Simulation summary

formula, symmetry, case, functional, remark, result
the gas-phase dissociative ionization e⁻ + YCl2(NiPr2) → YCl2⁺ + NiPr2 + 2 e⁻, -, -, B2GP-PLYP-D3(BJ)//ωB97X-D3(BJ), not checked against measurements, minimum energy thermochemically required for the reaction at 0 K 10.62 eV
clean Cu(111), -, "Co atom (in C11H10Co2O5; bonded to 5 C, and to Cu of the surface) of the adsorbed product of the step CCTBA → CO* + C11H10Co2O5* (CCTBA dissociates at its Co-C bond), adsorbed at an areal density of 1.14/nm²", PBEsol ΔSCF on r2SCAN+rVV10 geometries, not checked against measurements; the product may have lower forms; less sure for a transition metal in a compound, "core-level Co 2p3/2 binding-energy shift (relative to Co bonded to 5 C and Co in gaseous CCTBA, after adding the adsorbate-free surface's work function) -2.35 eV"
Ru(acac)3 adsorbed on Al-terminated RuAl(100) precovered with 11.2 H per nm², -, "1.61 nm² cell, acac: acetylacetonate", optB88-vdW//rev-vdW-DF2, the same calculation in rev-vdW-DF2 missed its lab check on clean surfaces, adsorption energy E_ads (negative = bound) -5.48 eV; adsorption energy relative to that on the clean surface (positive = destabilized) -1.63 eV
ScAl, Pm-3m, "freestanding nanowire (growth direction [110], diameter 0.45 nm), periodic Al₂Sc₂ cell of 4 atoms, current parallel to the wire, at 300 K", PBEsol on rescaled r2SCAN geometries, "not checked against measurements; functionals differ widely on its moments; gapped, so only thermal carriers conduct and the value is very unsure", ballistic Landauer conductance 0.0451 G₀; ballistic conductance per unit cross-sectional area 0.0221 ×10¹⁵ S/m²; bulk-normalized ballistic conductance per area 0.0578; fraction of bulk conductivity at the same constant scattering time 0.0140
a free-standing (100) film of 6 cation layers cut from polar orthorhombic (Pca21) ZrO2, -, "polar axis c, 1×2 cell, bare, doped with 1 Ta for Zr and 1 N for O per 51 Å² cell, dopants in the outermost cation layer", one-shot HSE06 on r2SCAN+rVV10 orbitals and geometries, not checked against measurements; the k-mesh can miss a band edge, ionisation energy at the face closer to the dopants 7.84 eV; ionization energy (IE) on the side opposite the dopants 8.11 eV; dopant-side electron affinity 3.06 eV; depth of the conduction band minimum below the vacuum level of the far face 3.34 eV; calculated band-gap energy (counting any surface states) 4.77 eV
"La₂O₃(0001) (hexagonal, hydroxylated, 10.0 OH/nm²)", -, "band of the antisymmetric La-O stretch of OH bonded to three La (mixed with the bend of OH bonded to three La; 4 modes per cell), computational cell 1.2 nm² in area", r2SCAN+rVV10, "not checked against measurements; one of several forms of this termination; less sure, as it couples to atoms that were held", infrared band strength per cell for out-of-plane polarisation 12 km/mol
unsupported 5-cation-layer (111) slab cleaved from ferroelectric o-Hf₀.₅Zr₀.₅O₂ (Pca21), -, "polar c axis, alternating Hf and Zr planes, 4 O adsorbed as peroxide on each surface per 45 Å² cell", PBEsol on r2SCAN+rVV10 geometries, not checked against measurements, E_vac at the face with positive polarisation charge referenced to E_vac at the face with negative polarisation charge -1.02 eV
monoclinic Ga₂O₃, -, "Ti_Ga-Zn_Ga pair, charge 0, on the Ga site with 6 O at 1.94 to 2.07 Å, atom: O with 1 Ti at 1.82 Å, 1 Ga at 1.85 Å and 1 Zn at 2.14 Å, 1.8 Å from the defect", PBEsol ΔSCF on r2SCAN geometries, such values missed their lab check, O 1s binding energy shift with respect to the corresponding site in the pristine bulk 0.10 eV; O 1s binding energy minus its site-averaged value in the defect-free lattice -0.12 eV
"Si(100)-(2×1), with one OH and one H on each dimer, and every OH on the same side of the row", -, "F atom (bonded to Ta; F-Ta 1.85 Å) of intact adsorbed TaF5, coverage 0.85 per nm²", r2SCAN on r2SCAN+rVV10 geometries, "the surface is metastable, as it has a lower form", Bader effective charge of fluorine in the ground state -0.62 e
wurtzite GaN, P6₃mc, "Al_Ga-Nᵢ pair, charge 0, C1 symmetry, local vibrational mode: the highest of 6, mainly a stretch of N-N", PBEsol at r2SCAN's lattice, -, mode frequency (harmonic) 1232 1/cm
monoclinic ZrO2, P21/c, "Cl on O's site next to Y on Zr's site, charge -1, spin 1/2, on the O site with 3 Zr at a mean 2.09 Å, about C1 symmetry, nucleus: O with 4 Zr at 2.12 to 2.34 Å, 2.12 Å from the atom with the most spin", PBEsol on HSE06 geometries, -, ¹⁷O Fermi contact term 2.63 MHz; uniaxial hyperfine constant b of the oxygen-17 nucleus (A∥ = a + 2b) -5.45 MHz; ¹⁷O quadrupole coupling constant 0.02 MHz; atomic spin population (Voronoi partitioning) 0.064 electrons
α-quartz SiO2(10-10) with 7.6 vicinal silanols per nm², -, "etch step (*O)3SiF + HF(g) + NH3(g) → (*O)2SiF2 + *OH + NH3(g) (HF breaking the Si-O back bond, with NH3 as the proton's relay), 1.31 nm² cell", rev-vdW-DF2//r2SCAN+rVV10, r2SCAN+rVV10 missed its lab check on barriers; a better way to the gas may need less; a higher saddle may lie on the way; a proton is already shared or passed in the adsorbed state; the reference surface relaxed to a lower form, "overall energy barrier (largest increase from any state to a subsequent one, including desorption) 2.26 eV"
amorphous In-Ga-Zn-O (In:Ga:Zn = 3:1:2), -, "O atom (bonded to 2 In and 1 Zn; 3.19 Å from the defect) at an O vacancy holding one H (charge -1; as H on metal; the missing O was bonded to 1 In and 3 Zn; nearest metals Zn at 1.7 Å, Zn at 1.9 Å, In at 2.0 Å, Zn at 2.1 Å and Zn at 3.3 Å)", r2SCAN meta-GGA, "such values missed their lab check; a learned potential made the glass; it may ionize in a larger cell; metals trap two of the electrons, and in HSE06 such forms are almost never as stable as charge +1", NQCC C_Q for ¹⁷O 5.48 MHz; η (EFG) 0.34
MgO, Fm-3m, "Co on Mg's site, charge +2, spin 1/2, about D3d symmetry, nucleus: O with 1 Co at 1.92 Å and 5 Mg at 2.13 to 2.36 Å, 1.92 Å from the atom with the most spin, mean of 6 alike", DD-PBE0 on HSE06 geometries, -, ¹⁷O Fermi contact term -1.90 MHz; uniaxial hyperfine constant b of the oxygen-17 nucleus (A∥ = a + 2b) 11.6 MHz; ¹⁷O quadrupole coupling constant -6.65 MHz; atomic spin population (Voronoi partitioning) -0.051 electrons
alpha-Al2O3, R-3c, "C on O's site next to Ca on Al's site, charge -1, spin 1, about C1 symmetry, nucleus: Ca with 5 O at 2.07 to 2.34 Å and 1 C at 2.34 Å, part of the defect, 2.34 Å from the atom with the most spin", HSE06 hybrid DFT, -, calcium-43 NQCC -4.82 MHz; quadrupole asymmetry parameter 0.13; atomic spin population (Voronoi partitioning) 0.060 electrons; atomic s spin population ρs (PAW sphere) 0.014 electrons; p contribution to the site's PAW-sphere spin magnetisation 0.010 electrons; integrated d spin density inside the atomic PAW sphere 0.034 electrons
Re diffusion along the coincidence interface of Mo(110) with Ti-terminated TiN(111), -, "matched at 14:13 surface cells, rotated by 0.8°, TiN strained by 0.2% and -2.7%", RPBE, the same calculation in r2SCAN missed its lab check; an idealized interface, energy of the segregated solute minus that at its most stable site in bulk Mo -0.29 eV
4H-SiC, -, "Be_Si-Ge_Si pair, 4H polytype, charge -1, spin 1/2, on the hexagonal site of Si and the hexagonal site of Si, about C1 symmetry, nucleus: Ge with 4 C at 1.94 to 1.98 Å, part of the defect, 4.84 Å from the atom with the most spin", r2SCAN on HSE06 geometries, the isotropic part lacks core polarization, ⁷³Ge isotropic HF parameter a 2.16 MHz; ⁷³Ge dipolar hyperfine constant T (A∥ = a_iso + 2T) -1.46 MHz
pristine C54 TiSi₂(001), -, "surface Si atom (bonded to 4 Ti and 2 Si, and to C of the adsorbate; level with the adsorbate-free surface's top heavy atom; one of 2 alike) beside reacted CF2 (split into CF (on Si and Ti) and F (on Ti)), adsorbed at an areal density of 0.64/nm²", r2SCAN+rVV10, "the thin slab distorts; the surface is metastable, as it has a lower form; other products may be lower", min. Si-Ti bond distance 2.54 Å; longest Si–Ti bond length 2.83 Å; Si–Si bond length 2.60 Å; Si–C(ads) bond length 1.86 Å
SiH3N(CH3)2 adsorbed on Si-terminated Mo3Si(110) precovered with 5.9 I per nm², -, 1.35 nm² cell, RPBE//rev-vdW-DF2, "a rough estimate, and no saddle; the path's top lies elsewhere", "E_barrier for adlayer penetration, from the gas phase 2.33 eV"
aminated monoclinic-phase HfO₂(001) surface with 3.8 nm⁻² bridging NH₂ plus 3.8 nm⁻² bridging OH, -, "band of the symmetric C-H stretch of CH3 bonded to Si (3 modes per cell) at the reacting site after the step N-H* + SiMe3(NMe2) → N-SiMe3* + HNMe2, computational cell 1.1 nm² in area", r2SCAN+rVV10, such values missed their lab check in r2SCAN+rVV10; the product may have lower forms, lower end of the band's harmonic frequency range 2997 1/cm; maximum harmonic wavenumber among the band's modes 3004 1/cm
atomic N adsorbed on bare monoclinic WO3(001), -, coverage 0.92 per nm², r2SCAN+rVV10, "at best metastable, as a reacted form is lower in r2SCAN+rVV10", surface deformation energy 2.28 eV; interaction energy of the deformed adsorbate and surface -4.07 eV; nonlocal dispersion contribution to the adsorption energy -0.13 eV; ZPE change on adsorption 0.10 eV; highest harmonic vibrational frequency of the adsorbate 1220 1/cm
amorphous indium-gallium oxide (2:1 In:Ga), -, "H atom (neighbours Ga at 1.55 Å (which has 3 O); nearest O at 2.70 and 2.78 Å) at an O vacancy holding one H (charge +1; as H on metal; the missing O was bonded to 2 In and 2 Ga; nearest metals Ga at 1.8 Å, Ga at 2.6 Å, In at 2.7 Å, Ga at 3.5 Å and Ga at 3.5 Å)", LAK on r2SCAN geometries, "such values missed their lab check, which had only other elements; a learned potential made the glass; includes a lasting rearrangement of the glass", electric quadrupole coupling constant C_Q of the ²H nucleus 0.083 MHz; η (EFG) 0.06
wurtzite Al0.75Sc0.25N with Zn on 4.17% of the cation sites and Si on 4.17% of the cation sites, -, "stress-free, one quasi-random Al32Sc12Si2Zn2N48 cell, lowest unconstrained path found for polarization reversal in 48 formula units", r2SCAN+rVV10, not checked against measurements, ferroelectric switching energy barrier 77.2 meV per formula unit
diffusion of the Ru self-interstitial along the coincidence interface of RuAl(110) with O-terminated α-quartz SiO2(0001), -, "10:6 lattice match, 0° rotation, strains of 1.1% and -1% in SiO₂", DFT (PBEsol), "the same calculation in r2SCAN missed its lab check; an idealized interface; the defect's lowest form includes an antisite, and might come apart; not relaxed in its magnetic state; the interface was relaxed in a higher electronic state", defect segregation energy with respect to bulk RuAl (negative = bound) -4.69 eV